First-principles data

Ni3PtSi2 (P4mm) by r2SCAN → average Bader charge of Ni -0.18 e, average Bader charge of Pt -1.05 e, average Bader charge of Si 0.79 e